DFT results

pre-perovskite lead titanate (I4/m)
functional: PBEsol
remark: doubtful
minimum distance from Pb to any other atom: 2.247 Å